(101)-oriented BaMg$_{2}$Bi$_{2}$ surface (space group I4/mmm), 13.2 Å thick film by DFT (PBEsol) -> EA 3.82 eV